{"formula": "K3La(BO3)2", "sg": "Pnnm, no. 58", "xc": "r2SCAN", "formation energy from the elements [eV atom⁻¹]": -2.66}
{"formula": "La2Y4Sb3N2", "sg": "I4/mmm", "xc": "r²SCAN+rVV10", "formation energy from the elements [eV atom⁻¹]": -1.48}
{"formula": "BaTeO4", "sg": "Pbcn, no. 60", "xc": "r2SCAN", "formation energy from the elements [eV atom⁻¹]": -1.95}
{"formula": "C28H20Cl8N4O10", "sg": "P-1, no. 2", "xc": "r²SCAN+rVV10", "formation energy from the elements [eV atom⁻¹]": -0.15}
{"formula": "C15H16O2S", "sg": "P-1, no. 2", "xc": "r²SCAN+rVV10", "formation energy from the elements [eV atom⁻¹]": -0.15}
{"formula": "Ti5NbAl4", "sg": "P4/mmm, no. 123", "xc": "r2SCAN", "formation energy from the elements [eV atom⁻¹]": -0.30}
{"formula": "BaRh2Si9", "sg": "C2/c, no. 15", "xc": "r2SCAN", "formation energy from the elements [eV atom⁻¹]": -0.39}
{"formula": "AgInSn", "sg": "Cm, no. 8", "xc": "r2SCAN", "formation energy from the elements [eV atom⁻¹]": 0.05}
{"formula": "Rb2Ce2ZrSe6", "sg": "C2/m", "xc": "r²SCAN+rVV10", "formation energy from the elements [eV atom⁻¹]": -1.87}
{"formula": "Fr2PuO2Cl4", "sg": "C2/m, no. 12", "xc": "r²SCAN+rVV10", "formation energy from the elements [eV atom⁻¹]": -2.35}
{"formula": "Cs3PbIn3Br8", "sg": "R-3m, no. 166", "xc": "r²SCAN+rVV10", "formation energy from the elements [eV atom⁻¹]": -1.26}
{"formula": "BaMg2NiGa", "sg": "P4/mmm, no. 123", "xc": "r2SCAN", "formation energy from the elements [eV atom⁻¹]": -0.22}
{"formula": "LaPt4In4", "sg": "P6_3/mmc, no. 194", "xc": "r2SCAN", "formation energy from the elements [eV atom⁻¹]": -0.78}
{"formula": "barite-type RbClO4", "xc": "r2SCAN", "formation energy from the elements [eV atom⁻¹]": -0.74, "experiment": "formation enthalpy = -434.6 kJ/mol, or -0.7507 eV/atom (orthorhombic, 298 K)"}
{"formula": "La2RuIr3As4", "sg": "P-4m2, no. 115", "xc": "r2SCAN", "formation energy from the elements [eV atom⁻¹]": -0.91}
{"formula": "Sr2InSi", "sg": "Amm2", "xc": "r2SCAN", "formation energy from the elements [eV atom⁻¹]": -0.54}